Computed values

intermetallic Y4Ni4Ga (C2/m) by r2SCAN meta-GGA → gallium 4p occupation number per atom 2.6, gallium 4p band centre (filled states only, Fermi level at zero) -2.69 eV
intermetallic MgTiAu6 (C2/m) by r2SCAN meta-GGA → cell volume per atom 17 A^3/atom